Simulation summary

MnP-type PtSi(010) with 8.2 O atoms per nm², deposited at random and annealed, mean of 2 samples, 134 Å² surface cell by r²SCAN → d_Pt-O (mean, added atom–substrate bonds) 2.10 Å, d_Si-O (mean, added atom–substrate bonds) 1.63 Å